Simulation summary

With DFT (PBEsol), we obtain for ZrNbW₄Cr₂N₄ (I4mm) (-2.4% uniaxial strain along [001]) a density of states within about 0.4 eV of the Fermi level of 0.364 states/eV per atom, an energy relative to the unstrained cell of 11.18 meV/atom and a uniaxial stress, positive in tension of -12.64 GPa. With hybrid DFT (HSE06), we obtain for SnPb4CGe4 (I-4m2) a density of states within about 0.2 eV of the Fermi level of 0.162 states/eV per atom. Calculations on NbFe2 (Fd-3m) with WC yield a net magnetic moment of 0.53 μB per atom. Calculations on TiSiC₂ (R3m) (R3m order with 12% unlike pairs) with DFT (r2SCAN) yield a volume of 11.7 Å³ per atom. With BLYP, we obtain for A15 Ti₃Ir (Pm3̄n) (+2% uniaxial strain along [001], other dimensions held) a density of states within about 0.2 eV of the Fermi level of 1.464 states/eV per atom. With MACE-MPA-0 (machine-learned potential), we obtain for ZrGaNi6 (P4/mmm) an elastic constant C44 of 107.3 GPa, a Poisson's ratio (Hill average) of 0.307, a longitudinal speed of sound in a polycrystal of 5.737 km/s, a transverse speed of sound in a polycrystal of 3.026 km/s and an elastic Debye temperature of 434.5 K. Calculations on Mg₂SnSiN₄ (I4̄2m) with DFT (r2SCAN) yield an onset of strong absorption (10 per μm) of 3.865 eV, a reflectance at 589 nm of 16.28 %, a refractive index at 589 nm of 2.353, an extinction coefficient at 589 nm of 0.000, a refractive index at 193 nm of 2.302 and an extinction coefficient at 193 nm of 1.039. Calculations on K2NbVS4 (P-6m2) with DFT (PBEsol) yield a shear modulus (Hill average) of 50.22 GPa, a Young's modulus (Hill average) of 123.7 GPa, an elastic constant C11 of 143.2 GPa, an elastic constant C12 of 48.91 GPa and an elastic constant C13 of 33.73 GPa. With hybrid DFT (HSE06), we obtain for ordered CdSe₀.₅Te₀.₅ (P3m1) a calculated smallest direct gap of 1.016 eV. With PET-OMat-S (machine-learned potential), we obtain for Sc₄BiSe₃ (Pmmm) a shear modulus (Hill average) of 34.53 GPa, a Young's modulus (Hill average) of 89.35 GPa, a Poisson's ratio (Hill average) of 0.294, a longitudinal speed of sound in a polycrystal of 4.512 km/s, a transverse speed of sound in a polycrystal of 2.439 km/s and an elastic Debye temperature of 287.6 K. With DFT (r2SCAN), we obtain for Sr3Rh7Cu2 (R-3m) (at 10 GPa) a change in volume of -6.425 %. With DFT (r2SCAN), we obtain for CaIrO3-type MgGeO₃ a hole mass (harmonic mean over directions) of 1.664 m_e. With AM05+SOC, we obtain for FeAuBi4 (P2/m) a density of states within about 0.2 eV of the Fermi level of 0.601 states/eV per atom, a largest spin moment on one atom of 1.611 μB and a largest orbital moment on one atom, in size of 0.156 μB. Calculations on CdHg₄SeTe₄ (Imm2) with DFT (r2SCAN) yield a volume of 34.1 Å³ per atom. Calculations on BeZnGe2N4 (I-4) with DFT (r2SCAN) yield a volume of 10.3 Å³ per atom. With PET-OMAD-S (machine-learned potential), we obtain for Ta2TiSi2C5 (P3m1) (P3m1 order with 30% unlike pairs) a shear modulus (Hill average) of 77.22 GPa, a Young's modulus (Hill average) of 204.7 GPa, an elastic constant C11 of 324.9 GPa, an elastic constant C12 of 115.7 GPa, an elastic constant C13 of 129.6 GPa and an elastic constant C33 of 364.0 GPa.